DFT results

| crystal | symmetry | case | lab value | functional | remark | result |
|---|---|---|---|---|---|---|
| 39R-SiC | - | - | SiC (phase not stated): band gap = 3.26 eV | GFN1-xTB (tight binding) | - | computed E_g 2.21 eV |
| cubic ReTe2 (rhenium telluride) | Pa-3, #205 | - | - | DFT-LDA | - | near-Fermi-level density of states (DOS, window half-width ≈ 0.4 eV) 1.092 states/eV per atom; maximum atom-resolved spin moment 0.000 μB |
| rhombohedral BiIn2GaO6 (bismuth indium gallium oxide) | R3, #146 | - | - | MACE-MPA-0 (machine-learned potential) | - | lowest Γ-point phonon frequency excluding acoustic modes (imaginary reported as negative) 97.60 cm^-1 |
| BaSr2Zr3O9 | P-3m1 | - | - | GGA-PBE | without LO-TO splitting | highest Γ-point phonon frequency 786 cm^-1 |
| trigonal Pb2SnZr3O9 (lead tin zirconium oxide) | P-3m1, #164 | - | - | r²SCAN+rVV10 | - | E_form -2.65 eV/atom |
| cubic LiCdPtSn intermetallic | F-43m, #216 | - | - | GGA-PBEsol | - | E_form -0.50 eV/atom |
| rhombohedral ordered PbS0.5Se0.5 | R-3m, #166 | under biaxial strain of -1.5% in the (0001) plane | - | PET-MAD-S 1.6 (machine-learned potential) | - | lowest Γ-point phonon frequency excluding acoustic modes (imaginary reported as negative) 47.17 cm^-1 |
| PdNiAl4 | P4/mmm | - | - | SCAN | doubtful: it includes the strain energy of another functional's geometry | E_form -0.53 eV/atom |
| trigonal WFeS3Se | P3m1, #156 | - | - | DFT-LDA | - | net magnetization 0.27 Bohr magnetons per atom |
| tetragonal Ba2ZrTiO6 (barium zirconium titanium oxide) | P4/mmm, #123 | under uniaxial strain of +1.6% in the [001] direction | - | HSE06 hybrid DFT | - | computed smallest direct gap 3.688 eV |
| cubic LaBaLiTeO6 | F-43m, #216 | at 8 GPa | - | GGA-PBEsol | - | conduction-band effective mass 1.12 m_0 |
| HfWTi2O8 | Cmm2 | - | - | GGA-PBE | - | net magnetization 0.16 Bohr magnetons per atom |